Computed values

According to CCSD(T)//ωB97X-D3(BJ), the gas-phase reaction HCl + Si(NH2)4 → NH3 + SiCl(NH2)3 (second reactant: a molecular model of an amino group; surface modeled: silicon nitride) (remark: not checked against measurements) has a H(products) − H(reactants) at 298 K of -38.1 kJ/mol.

At the ωB97M-V//r²SCAN+rVV10 level, the reaction NH3(g) → NH2* + H* (dissociative adsorption; NH2 goes to the Ga atom and H to the N atom) at two bonded surface atoms (bare Ga and bare N) on clean GaN(10-10) (1.32 nm² cell) (remark: r2SCAN+rVV10 missed its lab check on barriers) shows a ΔE‡ (from the adsorbed state) of 0.93 eV and a ΔE‡ measured from the infinitely separated reactants of -0.69 eV.

According to detailed balance with unit sticking on r²SCAN+rVV10//rev-vdW-DF2, CH2CCCCH2 adsorbed on Sc/Si-terminated ScSi(010) (axes c < a < b) (remark: the same calculation in rev-vdW-DF2 missed its lab check on binding energies) has a lg(k_des/s⁻¹) at T = 200 °C of -20.4, a lg(k_des/s⁻¹) at T = 300 °C of -13.7 and a lg(k_des/s⁻¹) at T = 400 °C of -9.0.

According to ωB97X-D3(BJ), gaseous AlH3(C2H4)⁺ (doublet, rearranged, cation of: (ethylene)trihydridoaluminium) has an E_ZPE of 2.229 eV.

At the HSE06 on r²SCAN geometries level, an O atom (bonded to 1 In, 1 Ga and 2 Zn; 3.70 Å from the defect) at an O vacancy holding two H (charge +2; as one H on metal and a hydroxyl; the missing O was bonded to 1 In and 3 Zn; nearest metals Zn at 1.7 Å, Zn at 2.2 Å, Zn at 2.2 Å, In at 2.5 Å and Zn at 3.0 Å) in amorphous In-Ga-Zn oxide (In:Ga:Zn = 2:1:3) (remark: such values missed their lab check; a learned potential made the glass) shows a C_Q(¹⁷O) of -3.24 MHz.

At the transition-state theory on optB88-vdW//r²SCAN+rVV10 level, tetrakis(ethylmethylamido)hafnium adsorbed on a full inhibitor layer of acetylacetone (enol) (bound by Hacac → C5H7O2* + ½ H2; 2.5 per nm²) on bare (0001) face of ruthenium (1.57 nm² periodic slab, gas held at 10 Pa) (remark: not checked against measurements; with estimated vibrations) shows a log10 θ_mol,eq (fractional, non-reactive) at 250 °C of -3.8.

According to RPBE//rev-vdW-DF2, atomic O adsorbed on Mo/Si-terminated tetragonal MoSi2(110) (remark: the same calculation in rev-vdW-DF2 missed its lab check) has a formation energy referenced to gas-phase H2O and H2 of -0.60 eV.

According to HSE06 on r²SCAN geometries, an O atom (bonded to 3 In, 1 Ga and 1 Zn; to 2 In, 1 Ga and 1 Zn without the defect; 3.11 Å from the defect) at an O vacancy holding two H (charge 0; as two H on metals; the missing O was bonded to 1 In, 1 Ga and 2 Zn; nearest metals Ga at 1.9 Å, Zn at 2.1 Å, Zn at 3.1 Å, In at 3.3 Å and In at 3.4 Å) in a-InGaZnO4 (cooling rate 270 K/ps) (remark: such values missed their lab check; a learned potential made the glass; includes a lasting rearrangement of the glass; the sign means little, as η is near 1) has a C_Q(¹⁷O) of 1.29 MHz.

According to RPBE//rev-vdW-DF2, the reaction RhO(Cp)* → Rh(Cp)* + O* on Rh(111) (remark: this method puts whole depositions too far uphill) has a surface reaction energy ΔE, each adsorbate in its own cell of -0.36 eV.

According to RPBE+D4, diffusion of the Al vacancy along the coincidence interface of NiAl(110) with two sheets of graphene (commensurate 9:20 surface cells, θ = 30°, ε(graphene) = 0.8%, -1.2%) (remark: the same calculation in r2SCAN missed its lab check; an idealized interface) has an energy change on moving the defect from bulk NiAl to the boundary (negative if energetically favourable) of 0.11 eV.

According to transition-state theory on r²SCAN+rVV10, the reaction [C4H9S]* + Mo(MeCp)(CO)2(NO) → [C4H9S]Mo(MeCp)(CO)(NO)* + CO (Mo(MeCp)(CO)2(NO) = dicarbonyl(methylcyclopentadienyl)(nitrosyl)molybdenum) at a full inhibitor layer of butanethiol (bound by BuSH → C4H9S* + ½ H2; 5.6 per nm²), less one molecule per cell, on bare TiN(100) surface (1.78 nm² periodic slab, gas held at 10 Pa) (remark: not checked against measurements; an unconfirmed saddle; other bonds change too; the reference layer relaxed to a lower form; with estimated vibrations) has a log₁₀ of the Arrhenius prefactor for the surface reaction starting from the adsorbed state, in s⁻¹, at 250 °C of 10.5 and a lg(k/s⁻¹) for the reaction starting from the adsorbed state, 250 °C of -11.0.

According to r²SCAN+rVV10//PBE0-D3(BJ), the gas-phase reaction cyclo[CH(SiH3)CHCHCHCH] → cyclo[C(SiH2)CHCHCHCH] + H2 (remark: not checked against measurements) has a 298 K enthalpy of reaction of 179.6 kJ/mol.

At the DD-PBE0 on HSE06 geometries level, Cu_Si in 4H-silicon carbide (4H polytype, charge +1, spin 1, on the hexagonal site of Si, about C1 symmetry, nucleus: Si with 4 C at 1.86 to 1.89 Å, 1.86 Å from the atom with the most spin) (remark: rough, as it's sensitive to the k-mesh; the isotropic part lacks core polarization) shows an isotropic ²⁹Si hyperfine parameter A_iso of 7.79 MHz and a ²⁹Si dipolar hyperfine coupling T (A∥ = a_iso + 2T) of -0.63 MHz.

At the RPBE//rev-vdW-DF2 level, the reaction Ni(iPr-amd)* → Ni* + iPr-amd* on Ni/Si-terminated NiSi(111) (iPr-amd: N,N'-diisopropylacetamidinate) (remark: this method puts whole depositions too far uphill) shows a surface reaction energy ΔE, each adsorbate in its own cell of 0.33 eV.

According to LC-ωPBE-D3(BJ)/SMD//B3LYP-D4, the aqueous cleavage of the Si-Si bond of Si(SiH3)(CH3)(OH)-SiH3 (a cluster model of silicon with carbon) by OH⁻ (1 M etchant, 3 more waters treated explicitly, direct channel with no intermediate adduct, distinct from the lowest-lying path found) (remark: this method missed its lab check) has a Gibbs energy of activation at 25 °C taken as the largest increase from the reactants or any preceding minimum of 69.4 kJ/mol.

According to DFT-HSE06, S_O in alpha-quartz silica (global-minimum configuration found for each charge state) (remark: the supercell may bias an open shell's anisotropy; not checked against measurements) has a formation energy change ΔE_form at the VBM for defect charge +1 and a -1.5% hydrostatic change in cell volume of 36 meV, a formation energy change ΔE_form at the VBM for defect charge +1 and a +1.5% hydrostatic change in cell volume of -28 meV, a formation energy at -2% (001) biaxial strain relative to the unstrained crystal, charge state +1, Fermi level at the valence band maximum of 87 meV, a formation energy at +2% (001) biaxial strain relative to the unstrained crystal, charge state +1, Fermi level at the valence band maximum of -46 meV, a change in defect formation energy at -1% strain under uniaxial stress along [100] for charge state +1, most favorable orientation, Fermi level at the VBM of 4 meV and a change in defect formation energy at +1% strain under uniaxial stress along [100] for charge state +1, most favorable orientation, Fermi level at the VBM of -30 meV.

At the r²SCAN + a Boltzmann size-effect model level, tantalum in No. 229 (Fuchs–Sondheimer p = 0, no grain-boundary scattering, averaged over orientations) shows a resistivity at 295 K for a film thickness of 5 nm of 18.1 uOhm cm, a resistivity at 295 K for a film thickness of 10 nm of 15.9 uOhm cm, a resistivity at 295 K for a film thickness of 20 nm of 14.9 uOhm cm and a resistivity at 295 K for a film thickness of 50 nm of 14.3 uOhm cm.

At the r²SCAN on HSE06 geometries level, the (C_i–Au_Si) defect complex in diamond cubic silicon in No. 227 (charge -2, spin 1/2, about Cs symmetry, nucleus: Au with 5 Si at 2.42 to 2.52 Å, part of the defect, 3.48 Å from the atom with the most spin) (remark: another electronic state than HSE06's) shows a local spin population from Voronoi analysis of 0.102 electrons.

According to r²SCAN+rVV10, polar orthorhombic (Pca21) Hf0.5Zr0.5O2 with Y on 3.12% of the cation sites, Gd on 3.12% of the cation sites and compensating vacancies on 1.56% of the O sites (stress-free, one quasi-random Hf15Zr15YGdO63 cell) has a Q_Bader(Y), mean of 2.25 e, a Q_Bader(Hf), mean of 2.73 e, a Q_Bader(Zr), mean of 2.69 e, a Q_Bader(Gd), mean of 2.18 e and a Q_Bader(O), mean of -1.36 e.

According to r²SCAN with semicore states, an In atom (bonded to 6 O at 2.07 to 2.36 Å) in amorphous In-Ga-Zn-O (In:Ga:Zn = 3:1:2) (sample 6, generated by quenching, no defect introduced) (remark: such values missed their lab check, which had only other elements; a learned potential made the glass) has a ¹¹⁵In C_Q of 151 MHz.

According to HSE06 on r²SCAN geometries, an In atom (bonded to 5 O; to 6 O without the defect; 2.30 Å from the defect) at an O vacancy (charge +2; the missing O was bonded to 1 In and 2 Ga; nearest metals Ga at 2.2 Å, In at 2.3 Å, Ga at 2.4 Å, Ga at 3.4 Å and Zn at 3.5 Å) in amorphous In-Ga-Zn-O (In:Ga:Zn = 2:3:1) (remark: such values missed their lab check, which had only other elements; a learned potential made the glass) has a ¹¹⁵In C_Q of 310 MHz.

At the harmonic transition-state theory on r²SCAN+rVV10//rev-vdW-DF2 level, the dissociation AlH(acac)* → AlH* + acac* on the Al/Ir-terminated IrAl(110) surface (acac: acetylacetonate) (remark: the same calculation in rev-vdW-DF2 missed its lab check on barriers; a bond is so stretched that an adsorbate may be little more than its pieces; the saddle has no imaginary mode on a rigid slab; the surface itself rearranges; the barrier may be far too high, as the path may not begin at the reactant's lowest pose) shows a decadic logarithm of the forward rate coefficient in s⁻¹ at 200 °C of -13.4, a decadic logarithm of the forward rate coefficient in s⁻¹ at 300 °C of -9.3 and a decadic logarithm of the forward rate coefficient in s⁻¹ at 400 °C of -6.4.

At the ωB97M-V//ωB97X-D3(BJ) level, the gas-phase reaction e + WOBr2 → WBr2 + O⁺ + 2e (remark: not checked against measurements; a ground state's spin is unsure) shows a thermochemical threshold at 0 K of 21.36 eV.

At the DFT-PBEsol level, rutile TiO2–SnO2 with (001) superlattice ordering (5 and 1 cation planes in turn, stress-free, space group Cmcm) (remark: not checked against measurements; the rutile cell can't hold a distortion that may lower it) shows a calculated band gap of 1.9 eV.

According to r²SCAN+rVV10, an adatom of Ti on free-standing monolayer 1T-SnSe2 (remark: depends on the cell's size; the same atoms are lower as another defect; not checked against measurements) has a binding energy of the free neutral atom to the sheet (positive if bound) of 5.68 eV.

According to ωB97M-V/SMD//B3LYP-D4, H3PO4-facilitated water attack on cluster-modeled SiO2 (SiF3-OSiH3) with Si-O bond rupture in an aqueous medium (extra explicit waters: 3, etchant: 1 M, mechanism: associative) (remark: this method missed its lab check) has a Gibbs energy of activation at 25 °C taken as the largest increase from the reactants or any preceding minimum of 46.7 kJ/mol, a per-bond log10 TST rate (rate in s⁻¹) for 1 M etchant at T = 25 °C of 4.6 and a log k_2 (Eyring, per bond, k_2 in M⁻¹ s⁻¹, 25 °C, infinite dilution) of 4.6.

According to DFT-r2SCAN, the (O_i–Si_Ga) defect complex in β-gallium oxide (charge state +1, Ga site with 4 O neighbours at 1.84–1.87 Å and O site with 3 Ga neighbours at 1.84–1.94 Å) has a Bader charge of one Ga atom 3.0 Å from the defect center (higher value of the 2 types at that distance) of 2.00 e, an average Bader charge of 2 Ga atoms 3.2 Å from the defect center of 2.00 e, an average Bader charge of 2 Ga atoms 3.7 Å from the defect center of 1.91 e, a Bader charge of one O atom 3.8 Å from the defect center of -1.30 e and a Bader charge of one Ga atom 3.9 Å from the defect center of 2.00 e.

According to r²SCAN+rVV10, Bi at the Se site of monolayer SnSe in its puckered, phosphorene-type phase (free-standing) has an equilibrium charge state at midgap of -1 e.

At the HSE06 on r²SCAN+rVV10 geometries level, ZrO2 in the tetragonal P42/nmc phase (in-plane cell vectors of the polar phase's (111) plane scaled by +2% biaxial strain, own orientation of lowest energy) (remark: not checked against measurements) shows a calculated band gap of 5.7 eV.

At the PBE0-D3(BJ) level, the gas-phase reaction Ni(Me-amd)2 → NiH(Me-amd) + CH3NC(CH3)NCH2 (Me-amd: N,N'-dimethylacetamidinate) (remark: not checked against measurements; a ground state's spin is unsure) shows a 298 K enthalpy of reaction of 274.7 kJ/mol and a molar reaction entropy at 298 K, 1 bar of 218 J/(mol K).

According to DFT-r2SCAN, AuCu3-type Sn3Y (remark: not checked against measurements) has an Y s contribution to the projected density of states at the Fermi level of 2 %, an Y-p fraction of the projected DOS at the Fermi energy of 1 %, a percentage Y d character of the projected density of states at the Fermi level of 25 %, a Sn s contribution to the projected density of states at the Fermi level of 13 %, a Sn-p fraction of the projected DOS at the Fermi energy of 57 % and a percentage Sn d character of the projected density of states at the Fermi level of 2 %.

According to LAK + defect scattering theory, O_i in titanium disilicide in No. 70 (cell axes in order of increasing length a, b, c) (remark: not checked against measurements) has a direction-averaged residual resistivity per atomic percent in the dilute limit of 15.5 μΩ cm per at.%.